Computed values

BaTa2O6 (P-31m, #162); BLYP; second-order elastic constant C13: 52.56 GPa; second-order elastic constant C33: 92.88 GPa; second-order elastic constant C44: 29.53 GPa; polycrystalline Poisson's ratio ν (Hill average): 0.323; longitudinal sound velocity v_l (polycrystalline): 4.628 km/s; polycrystalline transverse sound velocity: 2.368 km/s
NbReS3Se (P3m1, #156); rVV10; second-order elastic constant C13: 9.97 GPa; second-order elastic constant C33: 78.97 GPa; second-order elastic constant C44: 11.71 GPa; highest spin moment of any atom: 0.309 μ_B; polycrystalline Poisson's ratio ν (Hill average): 0.310
HfRh2Cu (P4/mmm); PBEsol; second-order elastic constant C13: 184.1 GPa; second-order elastic constant C33: 295.4 GPa; second-order elastic constant C44: 120.8 GPa; polycrystalline Poisson's ratio ν (Hill average): 0.309; longitudinal sound velocity v_l (polycrystalline): 5.125 km/s; polycrystalline transverse sound velocity: 2.692 km/s
Rb2Mg2AsSb (P4mm, #99); PBEsol; second-order elastic constant C13: 13.43 GPa; second-order elastic constant C33: 32.55 GPa; second-order elastic constant C44: 11.12 GPa; polycrystalline Poisson's ratio ν (Hill average): 0.229; longitudinal sound velocity v_l (polycrystalline): 3.441 km/s; polycrystalline transverse sound velocity: 2.041 km/s
InSnSb (P3m1); HSEsol; second-order elastic constant C13: 32.97 GPa; second-order elastic constant C33: 64.50 GPa; second-order elastic constant C44: 33.79 GPa; polycrystalline Poisson's ratio ν (Hill average): 0.247; longitudinal sound velocity v_l (polycrystalline): 3.377 km/s; polycrystalline transverse sound velocity: 1.957 km/s
Ir2CdAl (P4/mmm, #123); PBEsol; second-order elastic constant C13: 182.4 GPa; second-order elastic constant C33: 244.4 GPa; second-order elastic constant C44: 120.3 GPa; polycrystalline Poisson's ratio ν (Hill average): 0.321; longitudinal sound velocity v_l (polycrystalline): 4.686 km/s; polycrystalline transverse sound velocity: 2.405 km/s
TiPtO4 (I41md, #109); PBEsol; second-order elastic constant C13: 204.6 GPa; second-order elastic constant C33: 411.1 GPa; second-order elastic constant C44: 96.51 GPa; polycrystalline Poisson's ratio ν (Hill average): 0.350; longitudinal sound velocity v_l (polycrystalline): 6.629 km/s; polycrystalline transverse sound velocity: 3.182 km/s
AgTlGeCl6 (P312, #149); HSE06; second-order elastic constant C13: 9.70 GPa; second-order elastic constant C33: 15.26 GPa; second-order elastic constant C44: 5.48 GPa; polycrystalline Poisson's ratio ν (Hill average): 0.367; longitudinal sound velocity v_l (polycrystalline): 2.397 km/s; polycrystalline transverse sound velocity: 1.098 km/s
ordered Ga0.2Al0.8P (I-4m2, #119); PBEsol; second-order elastic constant C13: 65.19 GPa; second-order elastic constant C33: 128.7 GPa; second-order elastic constant C44: 60.91 GPa; polycrystalline Poisson's ratio ν (Hill average): 0.270; calculated Vickers hardness (empirical relation): 7.114 GPa; longitudinal sound velocity v_l (polycrystalline): 7.428 km/s
Li2Sr2PAs (P-6m2, #187); LDA; second-order elastic constant C13: 27.41 GPa; second-order elastic constant C33: 73.30 GPa; second-order elastic constant C44: 41.73 GPa; polycrystalline Poisson's ratio ν (Hill average): 0.183; longitudinal sound velocity v_l (polycrystalline): 5.210 km/s; polycrystalline transverse sound velocity: 3.245 km/s
NaGaS2 (P-3m1, #164); PBEsol; second-order elastic constant C13: 23.00 GPa; second-order elastic constant C33: 106.5 GPa; second-order elastic constant C44: 24.57 GPa; polycrystalline Poisson's ratio ν (Hill average): 0.275; longitudinal sound velocity v_l (polycrystalline): 5.341 km/s; polycrystalline transverse sound velocity: 2.973 km/s
LaPdSi (P-6m2, #187); PBEsol; second-order elastic constant C13: 78.13 GPa; second-order elastic constant C33: 101.0 GPa; second-order elastic constant C44: 21.71 GPa; unscreened plasma energy averaged over polarisation directions: 4.243 eV; Drude plasma frequency for light polarized in the basal plane: 4.857 eV; unscreened plasma frequency along c: 2.613 eV
MgCd3Hg2S6 (P3m1); PBEsol; second-order elastic constant C13: 44.20 GPa; second-order elastic constant C33: 91.53 GPa; second-order elastic constant C44: 14.72 GPa; polycrystalline Poisson's ratio ν (Hill average): 0.372; longitudinal sound velocity v_l (polycrystalline): 3.915 km/s; polycrystalline transverse sound velocity: 1.767 km/s
NiCuBi2 (P-3m1, #164); PBEsol; second-order elastic constant C13: 66.82 GPa; second-order elastic constant C33: 142.6 GPa; second-order elastic constant C44: 43.82 GPa; polycrystalline Poisson's ratio ν (Hill average): 0.325; longitudinal sound velocity v_l (polycrystalline): 3.542 km/s; polycrystalline transverse sound velocity: 1.804 km/s
Ag2ZnBr4 (I-4, #82); HSE06; second-order elastic constant C13: 8.44 GPa; second-order elastic constant C33: 13.41 GPa; second-order elastic constant C44: 6.41 GPa; polycrystalline Poisson's ratio ν (Hill average): 0.301; longitudinal sound velocity v_l (polycrystalline): 2.038 km/s; polycrystalline transverse sound velocity: 1.088 km/s
SrCa2S3 (P-3m1, #164); GAM; second-order elastic constant C13: 30.57 GPa; second-order elastic constant C33: 96.89 GPa; second-order elastic constant C44: 39.18 GPa; polycrystalline Poisson's ratio ν (Hill average): 0.220; longitudinal sound velocity v_l (polycrystalline): 5.883 km/s; polycrystalline transverse sound velocity: 3.524 km/s
Sc2AlGaN4 (R3m); PBEsol; second-order elastic constant C13: 95.66 GPa; second-order elastic constant C33: 485.8 GPa; second-order elastic constant C44: 123.9 GPa; polycrystalline Poisson's ratio ν (Hill average): 0.238; longitudinal sound velocity v_l (polycrystalline): 9.090 km/s; polycrystalline transverse sound velocity: 5.329 km/s
Ti2PdN (R-3m, #166); PBEsol; second-order elastic constant C13: 119.6 GPa; second-order elastic constant C33: 390.1 GPa; second-order elastic constant C44: 62.17 GPa; unscreened plasma energy averaged over polarisation directions: 3.833 eV; Drude plasma frequency for light polarized in the basal plane: 4.343 eV; directionally averaged resistivity–mean free path product: 12.77 10⁻¹⁶ Ω m²
V2CuC (R-3m, #166); PBEsol; second-order elastic constant C13: 121.1 GPa; second-order elastic constant C33: 299.0 GPa; second-order elastic constant C44: 83.26 GPa; unscreened plasma energy averaged over polarisation directions: 4.139 eV; Drude plasma frequency for light polarized in the basal plane: 4.191 eV; unscreened plasma frequency along c: 4.031 eV
Cs2SeN2 (R-3m, #166); LDA; second-order elastic constant C13: 7.46 GPa; second-order elastic constant C33: 55.26 GPa; second-order elastic constant C44: 10.14 GPa; polycrystalline Poisson's ratio ν (Hill average): 0.281; longitudinal sound velocity v_l (polycrystalline): 2.755 km/s; polycrystalline transverse sound velocity: 1.521 km/s
CeIr (P63/mmc, #194); PBEsol; second-order elastic constant C13: 94.04 GPa; second-order elastic constant C33: 212.9 GPa; second-order elastic constant C44: 32.68 GPa; polycrystalline Poisson's ratio ν (Hill average): 0.383; longitudinal sound velocity v_l (polycrystalline): 3.734 km/s; polycrystalline transverse sound velocity: 1.627 km/s
CaSiN2 (I-42d, #122); r2SCAN; second-order elastic constant C13: 115.1 GPa; second-order elastic constant C33: 146.8 GPa; second-order elastic constant C44: 121.5 GPa; polycrystalline Poisson's ratio ν (Hill average): 0.263; longitudinal sound velocity v_l (polycrystalline): 8.926 km/s; polycrystalline transverse sound velocity: 5.065 km/s
Zn2BiSbO6 (R-3, #148); PBEsol; second-order elastic constant C13: 96.24 GPa; second-order elastic constant C33: 164.4 GPa; second-order elastic constant C44: 53.07 GPa; polycrystalline Poisson's ratio ν (Hill average): 0.332; longitudinal sound velocity v_l (polycrystalline): 5.449 km/s; polycrystalline transverse sound velocity: 2.733 km/s
TaVTi4Ga2 (I4/mmm, #139); PBEsol; second-order elastic constant C13: 130.0 GPa; second-order elastic constant C33: 158.0 GPa; second-order elastic constant C44: 95.79 GPa; highest spin moment of any atom: 0.832 μ_B; polycrystalline Poisson's ratio ν (Hill average): 0.345; longitudinal sound velocity v_l (polycrystalline): 5.202 km/s
YAlSn (P-6m2, #187); PBEsol; second-order elastic constant C13: 37.85 GPa; second-order elastic constant C33: 97.41 GPa; second-order elastic constant C44: 49.36 GPa; polycrystalline Poisson's ratio ν (Hill average): 0.272; longitudinal sound velocity v_l (polycrystalline): 4.648 km/s; polycrystalline transverse sound velocity: 2.603 km/s
Be2Zn5S4Se3 (R3m, #160); PBEsol; second-order elastic constant C13: 43.66 GPa; second-order elastic constant C33: 156.3 GPa; second-order elastic constant C44: 30.01 GPa; polycrystalline Poisson's ratio ν (Hill average): 0.298; longitudinal sound velocity v_l (polycrystalline): 5.270 km/s; polycrystalline transverse sound velocity: 2.828 km/s
SrHgAsH (P3m1, #156); PBEsol; second-order elastic constant C13: 26.95 GPa; second-order elastic constant C33: 56.77 GPa; second-order elastic constant C44: 32.24 GPa; polycrystalline Poisson's ratio ν (Hill average): 0.255; longitudinal sound velocity v_l (polycrystalline): 3.470 km/s; polycrystalline transverse sound velocity: 1.990 km/s
MgCd4Te5 (I-4m2); PBEsol; second-order elastic constant C13: 34.59 GPa; second-order elastic constant C33: 50.42 GPa; second-order elastic constant C44: 18.81 GPa; polycrystalline Poisson's ratio ν (Hill average): 0.348; longitudinal sound velocity v_l (polycrystalline): 3.275 km/s; polycrystalline transverse sound velocity: 1.580 km/s
ordered Mg0.5Zn0.5Zr (P4mm, #99); PBEsol; second-order elastic constant C13: 62.66 GPa; second-order elastic constant C33: 118.3 GPa; second-order elastic constant C44: 53.78 GPa; unscreened plasma energy averaged over polarisation directions: 3.952 eV; Drude plasma frequency for light polarized in the basal plane: 4.383 eV; unscreened plasma frequency along c: 2.904 eV
Hf2ZnCu (P4/mmm); PBEsol; second-order elastic constant C13: 124.3 GPa; second-order elastic constant C33: 149.6 GPa; second-order elastic constant C44: 61.07 GPa; unscreened plasma energy averaged over polarisation directions: 3.838 eV; Drude plasma frequency for light polarized in the basal plane: 3.773 eV; unscreened plasma frequency along c: 3.964 eV
Hf2WCu (P4/mmm, #123); PBEsol; second-order elastic constant C13: 115.2 GPa; second-order elastic constant C33: 195.1 GPa; second-order elastic constant C44: 72.28 GPa; polycrystalline Poisson's ratio ν (Hill average): 0.328; longitudinal sound velocity v_l (polycrystalline): 4.020 km/s; polycrystalline transverse sound velocity: 2.035 km/s
RbHgF (P4/nmm, #129); PBEsol+D3 (remark: doubtful: it relaxed to a cell whose proportions differ from the given one's by over 8%); second-order elastic constant C13: 18.07 GPa; second-order elastic constant C33: 75.26 GPa; second-order elastic constant C44: 11.30 GPa; polycrystalline Poisson's ratio ν (Hill average): 0.301; longitudinal sound velocity v_l (polycrystalline): 2.889 km/s; polycrystalline transverse sound velocity: 1.542 km/s